Simulation summary

| Crystal | Case | Theory | Remark | Nuclear quadrupole interaction constant C_Q(¹¹⁵In) [MHz] |
|---|---|---|---|---|
| amorphous In-Zn-O with In:Zn = 5:1 | In atom (bonded to 6 O; 3.73 Å from the defect) at interstitial H (charge -1; as H on metal; nearest metals In at 1.9 Å, In at 1.9 Å, In at 3.2 Å, In at 3.2 Å and In at 3.5 Å) | LAK on r²SCAN geometries | such values missed their lab check, which had only other elements; a learned potential made the glass; usually not the lowest form at this charge; includes a lasting rearrangement of the glass | -220 |
| In2O3 in the amorphous state | In atom (bonded to 6 O; 3.08 Å from the defect) at an O vacancy (charge +2; the missing O was bonded to 4 In; nearest metals In at 2.4 Å, In at 2.4 Å, In at 2.4 Å, In at 2.5 Å and In at 3.1 Å) | LAK on r²SCAN geometries | such values missed their lab check, which had only other elements; a learned potential made the glass; the sign means little, as η is near 1 | 147 |
| amorphous In-Ga-Zn oxide (In:Ga:Zn = 10:1:1) | In atom (bonded to 4 O; to 5 O without the defect; 2.43 Å from the defect) at an O vacancy (charge 0; the missing O was bonded to 4 In; nearest metals In at 1.8 Å, In at 2.0 Å, In at 2.4 Å, In at 2.7 Å and In at 3.9 Å) | LAK on r²SCAN geometries | such values missed their lab check, which had only other elements; a learned potential made the glass | -253 |
| amorphous mixed oxide of indium, gallium and zinc in the atomic proportions 3:2:1 | In atom (bonded to 5 O; to 6 O without the defect; 2.73 Å from the defect) at an O vacancy holding one H (charge +1; as H on metal; the missing O was bonded to 2 In, 1 Ga and 1 Zn; nearest metals Ga at 1.9 Å, Zn at 2.1 Å, In at 2.3 Å, In at 2.7 Å and In at 3.2 Å) | LAK on r²SCAN geometries | such values missed their lab check, which had only other elements; a learned potential made the glass | 188 |